[r2SCAN] Sn3Ca6S10 in I-4m2, tetragonal: density = 3.28 g/cm3, atomisation energy per atom = 4.41 eV atom⁻¹, N(EF) = 0.09 per eV per atom
[r2SCAN] KPdF6 in R-3: density = 3.85 g/cm3, atomisation energy per atom = 3.06 eV atom⁻¹, N(EF) = 0.56 per eV per atom
[r2SCAN] Heusler AlMnPd2 in Fm-3m, cubic: density = 8.41 g/cm3, E_hull (compound itself excluded from the hull) = 17 meV per atom, atomisation energy per atom = 4.47 eV atom⁻¹, N(EF) = 0.41 per eV per atom
[r2SCAN] AlFeO3 in R3c, rhombohedral: density = 4.72 g/cm3, E_hull (compound itself excluded from the hull) = 39 meV per atom, atomisation energy per atom = 5.82 eV atom⁻¹